Simulation summary

| formula | symmetry | case | functional | computed Eg [eV] |
|---|---|---|---|---|
| ordered Cd₀.₅Zn₁.₅SiO₄ | R-3m | - | HSE06 | 3.9 |
| Hf1 O6 Pt1 Sr2 | C2/m | - | HSE06 | 3.4 |
| Cd6 Se1 Te5 | P31m | - | HSE06 | 1.5 |
| Ag1 Be1 Na1 Se4 Si1 | I-4 | under uniaxial strain of -2.4% in the [110] direction, other dimensions fixed | LDA | 1.4 |